ZnZr in #129; PBEsol; phonon-induced electrical resistivity parallel to the basal plane at 300 K: 26.12 μΩ·cm; phonon-limited electrical resistivity ρc at 300 K: 53.61 μΩ·cm; total EPC strength λ: 0.611; electronic mean free path at T = 300 K: 4.457 nm
La2Zn3NiAl2 in #156; r²SCAN; phonon-induced electrical resistivity parallel to the basal plane at 300 K: 40.02 μΩ·cm; phonon-limited electrical resistivity ρc at 300 K: 152.2 μΩ·cm; total EPC strength λ: 0.616; electronic mean free path at T = 300 K: 3.687 nm
Y2LiSi2 in #127, with the lattice vectors of Y2IrSi2; PBEsol; phonon-induced electrical resistivity parallel to the basal plane at 300 K: 24.86 μΩ·cm; phonon-limited electrical resistivity ρc at 300 K: 54.57 μΩ·cm; total EPC strength λ: 0.302; electronic mean free path at T = 300 K: 6.719 nm
Mo2W7 in #164, with the lattice vectors of Ti2W7; PBEsol; phonon-induced electrical resistivity parallel to the basal plane at 300 K: 6.007 μΩ·cm; phonon-limited electrical resistivity ρc at 300 K: 5.796 μΩ·cm; total EPC strength λ: 0.299; electronic mean free path at T = 300 K: 15.21 nm